DFT results

r2SCAN gives the point defect Ru_Zn in ZnO (charge +2) a net atomic charge from Bader analysis for one Zn atom 5.3 Å from the center of the defect of 1.23 e. r2SCAN predicts that the (V_Zn–Sn_In) defect complex in InGaZnO₄ (space group P2/m, #10) (Ga and Zn ordered in rows, charge -1, on the In site with 6 O at 2.17 to 2.23 Å) has a net atomic charge from Bader analysis for one Zn atom 4.6 Å from the center of the defect of 1.35 e and a net atomic charge from Bader analysis for one Ga atom 4.6 Å from the center of the defect of 1.94 e.